Calculated properties

According to N12, Sr₃Sc₂O₅S [P4/mmm] (remark: without LO-TO splitting) has a highest zone-center phonon frequency of 750 cm-1.

At the DFT (PBEsol) level, Zr3Ir2In3 [P-62m] shows a bulk modulus of 138 GPa.

At the AK13 level, LiAcSbH [P3m1] shows a mean electronic relative permittivity of 9.474 and a long-wavelength refractive index (mean over directions) of 3.078.

According to MACE-MPA-0 (machine-learned potential), Ta2MoWC2 [P3m1] (remark: without LO-TO splitting) has a highest zone-center phonon frequency of 528 cm-1.

According to r2SCAN+SOC, Cu₂SnSb [R3m] (in the unit cell of Au₂SnSb) has a theoretical band gap of 0.00 eV.

According to DFT (r2SCAN), ordered Sr₀.₅Ca₀.₅LiSn [P3̄m1] has a volume of 27.1 Å³/atom.

According to hybrid DFT (HSE06), PtTe [P6₃/mmc] has a density of states within about 0.2 eV of the Fermi level of 0.468 states/eV per atom and a mean Fermi velocity of 7.036 10⁵ m/s.

At the DFT (r2SCAN) level, RbK₂TlBr₄ [P2/m] (ε_biax = +2.4% in the (001) plane) shows an energy relative to the unstrained cell of 2.410 meV/atom and a mean in-plane stress, positive in tension of 0.419 GPa.

According to DFT (r2SCAN), TaW [P2₁/m] has a density of 18.02 g/cm³, a mean distance to the nearest neighbour of 2.764 Å, a lattice constant a of 2.825 Å, a lattice constant b of 4.546 Å, a lattice constant c of 5.327 Å and a β of the conventional cell of 100.7 °.

At the LAK level, Ti3AlC [Pm-3m] shows a formation energy of -0.64 eV/atom.

At the DFT (r2SCAN) level, Co3Si [P63/mmc] (+2.4% uniaxial strain along [0001], other dimensions held) (remark: without LO-TO splitting) shows a highest zone-center phonon frequency of 350 cm-1.

At the hybrid DFT (HSE06) level, ScAg₄Al [F4̄3m] shows a formation energy of -0.06 eV/atom.

At the DFT (PBEsol) level, NbPt₃ [Pm3̄m] (ε_biax = -0.5% in the (001) plane) (remark: without LO-TO splitting) shows a highest zone-center phonon frequency of 172 cm-1.

According to DFT (PBEsol), InBN₂ [P4̄m2] (P = 3 GPa) has a volume of 9.7 Å³/atom.

According to hybrid DFT (HSE06), Fe10SiGe [C2/m] has a net magnetic moment of 2.35 μB/atom.

According to DFT (r2SCAN), LaTi2Si4 [I4/mmm] (on the lattice of LaTi2Ga4) has a density of states within about 0.2 eV of the Fermi level of 0.458 states/eV per atom.

At the hybrid DFT (HSE06) level, Cr3Si-type V₃Pt (+1.5% axial strain in the [110] direction) (remark: without LO-TO splitting) shows a highest zone-center phonon frequency of 281 cm-1.

According to RS-DDH+SOC, BiInSb₂S₆ [Cm] (P = 2 GPa) has a theoretical band gap of 0.90 eV.

According to r2SCAN+D3(BJ), elemental bromine (Br) [Fmmm] (P = 2 GPa) has a lowest optical phonon at the zone centre (negative if imaginary) of 16.86 cm⁻¹.

According to DFT (PBEsol), MnFe2CuN [P4/mmm] has a density of states within about 0.2 eV of the Fermi level of 1.049 states/eV per atom, a spin polarisation near the Fermi level of -44.79 %, a shear modulus (Hill average) of 84.11 GPa, a Young's modulus (Hill average) of 224.0 GPa, an elastic constant C11 of 333.2 GPa and an elastic constant C12 of 167.7 GPa.

According to PET-OMat-S (machine-learned potential), TaFeCoSi [F-43m] has a formation energy of -0.41 eV/atom.

According to MACE-MPA-0 (machine-learned potential), La3YO6 [P3m1] has a formation energy of -3.59 eV/atom.

At the DFT (r2SCAN) level, Ba3Zn2As4 [C2/m] shows a lowest optical phonon at the zone centre (negative if imaginary) of 58.76 cm⁻¹.

At the hybrid DFT (HSE06) level, Mg5CdTeS2Se3 [Pmm2] shows a mean distance from Te to its 6 nearest neighbours of 2.857 Å.

At the r2SCAN+rVV10 level, MgWSe₄ [C2/c] shows a formation energy of -0.55 eV/atom.

At the DFT (PBEsol) level, AgTl₃P₂Se₂ [P4̄m2] shows a lowest optical phonon at the zone centre (negative if imaginary) of 27.83 cm⁻¹.

According to N12, ordered Hf₀.₂₅Zr₀.₂₅Ti₀.₅N [I4/mmm] has a formation energy of -1.62 eV/atom.

At the r2SCAN+D3(BJ)-ATM level, AgGaGeSeS3 [P1] shows a mean electronic relative permittivity of 6.063 and a long-wavelength refractive index (mean over directions) of 2.462.

According to PET-OMat-S (machine-learned potential), HfIn2Sn [I-4m2] has a bulk modulus of 73 GPa.

At the DFT (PBEsol) level, Sr₂Fe₂MnCoSi₄ [C222] shows a net magnetic moment of 0.18 μB/atom.

At the GFN1-xTB (tight binding) level, 2H-tungsten(IV) sulfide (+0.75% axial strain in the [112̄0] direction) shows an energy relative to the unstrained cell of 0.573 meV/atom and a uniaxial stress, positive in tension of 1.415 GPa.

At the HISS level, CoPdNi₄ [P3m1] (remark: doubtful: the cell isn't fully relaxed) shows a density of states within about 0.2 eV of the Fermi level of 0.279 states/eV per atom, a spin polarisation near the Fermi level of -23.69 % and a largest spin moment on one atom of 1.992 μB.